| Compound | Space group | Method | Computed Eg [eV] |
|---|---|---|---|
| As2 Cd1 O6 | P-31m | GGA-PBE | 2.00 |
| Mn-Fe-Al compound Mn4FeAl8 | Immm | r²SCAN | 0.00 |